Simulation summary

We ran PBE activation and segregation energies in a Korhonen-type stress, solute and void model on Cu–0.05% Nb with a grain size of 200 nm and Σ5(100) twist grain boundaries and found that its log₁₀ of the lifetime τ in hours is 4.33.